Calculated properties

With DFT-PBE, we obtain for Li2MnF4 (space group R3m, No. 160) a total magnetic moment per atom of 0.0 μB per atom.
With rev-vdW-DF2, we obtain for LiBaN (space group R-3m, No. 166) an E_f of -0.5 eV atom⁻¹.
With hybrid DFT (HSE06), we obtain for NaBa2OsO6 (space group Fm-3m) an E_f of -2.0 eV atom⁻¹.
Calculations on K3As2F9 (space group R32) with hybrid DFT (HSE06) yield a calculated band gap E_g of 6.2 eV.
With r2SCAN+rVV10, we obtain for sodium tetrafluoroaluminate (space group Cmcm, No. 63) an E_f of -3.6 eV atom⁻¹.
Calculations on Na2Li2CaP2 (space group R-3m, No. 166) with DFT (r2SCAN) yield a total magnetic moment per atom of 0.0 μB per atom.
With r2SCAN+rVV10, we obtain for Li4Ba5Cd2S9 (space group R-3m, No. 166) an E_f of -1.8 eV atom⁻¹.
With DFT (r2SCAN), we obtain for NaMg2AlS4 (space group I-42m) a total magnetic moment per atom of 0.0 μB per atom.
With optB86b-vdW, we obtain for lithium chloride monoammoniate (space group P2_1, No. 4) a calculated energy gap of a single layer in vacuum of 4.22 eV.
With DFT (r2SCAN), we obtain for BaMnO2 (space group P3_121, No. 152) a calculated band gap E_g of 1.4 eV.
With r2SCAN linear response, we obtain for Ba2SmFe3O8 (space group P4/mmm, No. 123) a magnon bandwidth from linear-response theory of 122 meV, a paramagnetic Curie temperature θ_p from linear-response theory of -1028 K and a spin-wave velocity v_sw from linear-response theory of 39.8 km/s.
Calculations on La3Y2Sb3As (space group P6_3/mcm, No. 193) with the learned potential PET-MAD, at its own relaxed structure and not DFT's yield a volume V after geometry optimisation with a machine-learned force field of 29.44 Å^3/atom, a MLFF-predicted E_form after MLFF relaxation of -1.333 eV atom⁻¹ and a formation energy with respect to competing phases, with relaxations and energies from the same ML interatomic potential of 105 meV per atom.
Calculations on ArCuSe (space group P4/nmm, No. 129) with r2SCAN+D4 yield an E_f of -0.1 eV atom⁻¹.
With hybrid DFT (HSE06), we obtain for Sr2ZnMoO6 (space group I4/m, No. 87) a calculated minimum vertical gap between the valence and conduction bands of 3.79 eV.
Calculations on boron oxide-I with r2SCAN0 yield a calculated minimum vertical gap between the valence and conduction bands of 10.16 eV, a D_calc of 2.57 g cm⁻³ and an E_hull (compound itself excluded from the hull) of -1962 meV per atom. Measurements on it find a density of 2.56 g/cm³ (B2O3-I (hexagonal)).
With r2SCAN0, we obtain for hexagonal CsMgCl3 (space group P63/mmc) an E_f of -2.3 eV atom⁻¹.